Simulation summary

Crystal & Symmetry & System & Functional & Remark & Result \\
\hline
SrZnF5 & C2/c & - & DFT-r2SCAN & doubtful: the average over energy may be far from the value at the Fermi level itself, and can even change the other way & density of states within about 0.4 eV of the Fermi energy 0.570 states/eV per atom \\
BaIr2As2 & I4/mmm & (100) facet, 4.0 Å thin film & HISS+SOC & - & calculated band gap 0.0 eV \\
Ti5Nb3C4 & Cm & neutral C monovacancy (V(C)) (site 1 of 3), 24 atoms/cell & WC & - & density of states within about 0.4 eV of the Fermi energy 0.728 states/eV per atom \\
Ba3Sr5S8 & Amm2 & - & MACE-MPA-0 (machine-learned potential) & - & v_t (polycrystal) 2.474 km s⁻¹; Debye temperature derived from elastic moduli 263.6 K \\
V2GaSi3 & Fdd2 & - & DFT-r2SCAN & - & volume per atom 15 Å3/atom \\
Sr3Cu2Zn2As4 & P-3m1 & neutral As monovacancy (V(As)) (4-fold site), 33 atoms/cell & DFT-r2SCAN & - & average nearest-neighbor outward relaxation at the defect site -0.186 angstrom; largest host-atom relaxation distance 0.574 angstrom \\
Y3RhGa3Si2 & P-62m & - & PET-OMat-S (machine-learned potential) & without LO-TO splitting & ω_max(Γ) 299 1/cm \\
CrSCl & Pmmn & neutral S-on-Cl antisite, 24-atom cell & rVV10 & - & total spin moment per cell 23 Bohr magnetons; highest spin moment of any atom 2.804 Bohr magnetons \\
Nb7V & I4/mmm & Zr-for-vanadium substitution (Zr(V)), on 1 of 4 sublattice sites & DFT-HSE06 & - & substitution energy E_sub 0.3 eV \\
Ca5PdAg4 & P4/mmm & (101) surface, 10.6 Å film & DFT-r2SCAN & - & density of states within about 0.2 eV of the Fermi energy 0.530 states/eV per atom \\
TiCoAl & I4mm & Zr substituting for Ti, 1 in 9 & TM & doubtful: it includes the strain energy of another functional's geometry & substitution energy E_sub 0.3 eV \\
NaCaCoH6 & F-43m & (110) facet, 9.8 Å thin film & HSEsol & - & calculated E_g (direct) 4.157 eV \\
ordered AlP0.125As0.875 & R3 & neutral P self-interstitial (P(i)), 64-site supercell, all Δμ = 0 relative to the elemental phases & DFT-HSE06 & doubtful: it includes the strain energy of another functional's geometry & formation energy 2.3 eV \\
Ca5Au4Ge & P4/mmm & (110) facet, 5.0 Å thin film & DFT-r2SCAN & - & surface energy 0.7 J/m^2 \\
Pd4CuIn & C2/m & (110) facet, 10.4 Å thin film & r²SCAN+rVV10 & - & surface energy 2.0 J/m^2 \\
TiSn3S8 & P3m1 & neutral antisite S on the Sn sublattice (S(Sn)) (site 3 of 3), 48-site supercell, all Δμ = 0 relative to the elemental phases & PET-OMat-S+D3(BJ) (machine-learned potential) & - & formation energy 2.7 eV \\